Computed values

compound & space group & method & compression modulus [GPa] \\
\hline
ZnGa2SiAs4 & I-42m & HSE06 & 74 \\